Formula	Space group	Method	Lowest zone-centre optic mode frequency (negative when imaginary) [cm^-1]
δ′-niobium(III) nitride	-	PBE	166.9
SrCdHf2O6	Fm-3m	PBEsol	-275.3